Calculated properties

Compound & Space group & System & Method & Remark & Surface formation energy [J/m^2] \\
\hline
InGa2Al2Sb5 & Cm & (010) surface, 8.8 Å film & HSE06 & - & 0.52 \\
tetragonal Zn$_3$Au$_2$Nb (101) surface & P4/mmm & 11.1 Å thick film & WC & doubtful: it includes the strain energy of another functional's geometry & 1.84 \\
monoclinic Ti$_2$CoS$_4$ (010) surface & C2/m & 8.3 Å thick film & PBEsol & doubtful & 1.03 \\
monoclinic Sc$_4$BBrCl$_4$ (010) surface & C2/m & 7.1 Å thick film & HSEsol & doubtful: it includes the strain energy of another functional's geometry & 1.00 \\
Y2Ni6B & Fm-3m & (111) surface, 8.9 Å film & vdW-DF3-opt2 & doubtful: it includes the strain energy of another functional's geometry & 1.56 \\
monoclinic In$_2$Rb$_2$As$_2$O (010) surface & C2/m & 6.4 Å thick film & HSE06 & - & 0.49 \\
orthorhombic Pt$_2$Nb (100) surface & Immm & 5.6 Å thick film & PET-MAD-S 1.6 (machine-learned potential) & - & 2.46 \\
monoclinic Cu$_2$AgLa$_8$ (110) surface & C2/m & 9.9 Å thick film & N12 & doubtful: it includes the strain energy of another functional's geometry & 0.99 \\
tetragonal CuNi$_4$Pt$_5$ (110) surface & P4/mmm & 7.6 Å thick film & PBEsol & - & 2.38 \\
TiTaW2 & F-43m & (110) surface, 6.7 Å film & r²SCAN & - & 2.80 \\
imiterite HgAg$_2$S$_2$ (010) surface & - & 11.8 Å thick film & PBEsol & - & 0.48 \\
orthorhombic Cu$_3$NiPt (110) surface & Imm2 & 8.4 Å thick film & AM05 & doubtful: it includes the strain energy of another functional's geometry & 2.00 \\
monoclinic CoZr$_2$Ge (001) surface & P2$_1$/m & 6.9 Å thick film & r²SCAN+rVV10 & - & 2.00 \\
trigonal In$_4$P$_3$As (11$\bar{2}$0) surface & P3m1 & 8.4 Å thick film & PBEsol+D3(BJ) & doubtful: it includes the strain energy of another functional's geometry & 0.83 \\
AuGa & P63/mmc & (11-20) surface, 9.6 Å film & r²SCAN & - & 0.89 \\
tetragonal SnCd$_3$Se$_4$ (100) surface & I$\bar{4}$2m & 15.6 Å thick film & PBEsol & - & 0.62 \\
hexagonal Al$_3$ZnSc$_3$Si$_2$ (10$\bar{1}$0) surface & P$\bar{6}$2m & 17.4 Å thick film & r²SCAN & - & 1.36 \\
trigonal LuLiSTe (11$\bar{2}$0) surface & P3m1 & 6.1 Å thick film & AM05 & doubtful: it includes the strain energy of another functional's geometry & 0.67 \\
Ag2In3 & C2/m & (100) surface, 4.5 Å film & HISS & doubtful: it includes the strain energy of another functional's geometry & 0.56 \\
tetragonal Ni$_2$MgP$_2$ (100) surface & I4/mmm & 5.7 Å thick film & PBEsol & - & 1.22 \\
monoclinic YCaO$_4$ (010) surface & Cm & 3.7 Å thick film & PBEsol & - & 0.98 \\
BaTiBi3 & P63/mmc & (10-10) surface, 6.5 Å film & BEEF-vdW & doubtful: it includes the strain energy of another functional's geometry & 0.28 \\
tetragonal Zn$_2$Au$_2$Sr (100) surface & P4/nmm & 6.8 Å thick film & PET-OMat-S (machine-learned potential) & - & 0.62 \\
tetragonal In$_2$ScY$_2$ (100) surface & P4/mbm & 7.8 Å thick film & HSE06 & doubtful: it includes the strain energy of another functional's geometry & 1.42 \\
TiTa2Ge2 & P4/mbm & (100) surface, 10.1 Å film & HSE06 & doubtful: it includes the strain energy of another functional's geometry & 2.66 \\
rhombohedral Al$_4$NP$_3$ (11$\bar{2}$0) surface & R3m & 5.5 Å thick film & r²SCAN & - & 0.86 \\
monoclinic KRbN$_4$ (010) surface & C2/m & 4.4 Å thick film & r²SCAN & - & 0.31 \\
(11$\bar{2}$0)-oriented Ca1 Hg1 I2 surface & R$\bar{3}$m & 15.4 Å thin film & N12 & doubtful: it includes the strain energy of another functional's geometry & 0.12 \\
Sc3Sb2S & P-3m1 & (11-20) surface, 7.8 Å film & HSEsol+SOC & doubtful: it includes the strain energy of another functional's geometry & 1.08 \\
tetragonal Pd$_3$CoFe$_2$ (101) surface & P4/mmm & 10.3 Å thick film & EAM (force field) & - & 1.85 \\
monoclinic GaBaLiP$_2$ (100) surface & C2/m & 21.6 Å thick film & MS1 & doubtful: it includes the strain energy of another functional's geometry & 0.89 \\
rhombohedral AlGaP$_2$ (11$\bar{2}$0) surface & R$\bar{3}$m & 9.6 Å thick film & r²SCAN & - & 1.02 \\